With r2SCAN shifted to the HSE06 gap, we obtain for NaMnS₂ (Pmn2₁) an index of refraction for a-polarized light (589 nm) of 3.69, a refractive index at 589 nm for light polarized along b of 2.93 and a n_c(589 nm) of 2.51.
Calculations on Ho₂SiO₄S (Pbcm) with r2SCAN shifted to the HSE06 gap yield an index of refraction for a-polarized light (589 nm) of 2.10, a refractive index at 589 nm for light polarized along b of 2.12 and a n_c(589 nm) of 2.10.
Calculations on Hf₁₅SiO₃₂ (P1) with r2SCAN shifted to the HSE06 gap yield a refractive index at 589 nm for light polarized at 37° to b of 2.04, a refractive index n for 589 nm light polarised at 5° to the c axis of 2.09 and a 589 nm refractive index along an indicatrix axis inclined at 39° to a of 2.10.
With r2SCAN shifted to the HSE06 gap, we obtain for YCoH4 (Cmcm) an index of refraction for a-polarized light (589 nm) of 3.28, a refractive index at 589 nm for light polarized along b of 3.41 and a n_c(589 nm) of 3.64.
With r2SCAN+rVV10 shifted to the HSE06 gap, we obtain for Cs₂Sc₂TiSe₆ (C2/m) a n(589 nm, E ⊥ ab) of 2.67, a refractive index at 589 nm for light polarized along b of 3.07 and an index of refraction for a-polarized light (589 nm) of 3.08.
Calculations on RbAlBP₂O₈(OH) (P2₁/c) with r2SCAN shifted to the HSE06 gap yield a refractive index at 589 nm for light polarized along b of 1.56, a 589 nm refractive index along an indicatrix axis inclined at 49° to a of 1.56 and a refractive index n for 589 nm light polarised at 35° to the c axis of 1.57.
Calculations on MgAu₂(SO₄)₄ (Fdd2) with r2SCAN shifted to the HSE06 gap yield an index of refraction for a-polarized light (589 nm) of 2.01, a refractive index at 589 nm for light polarized along b of 1.69 and a n_c(589 nm) of 2.04.
Calculations on Rb₃Dy₂HoS₆ (C2/m) with r2SCAN+rVV10 shifted to the HSE06 gap yield a n(589 nm, E ⊥ ab) of 2.18, a refractive index at 589 nm for light polarized along b of 2.28 and an index of refraction for a-polarized light (589 nm) of 2.28.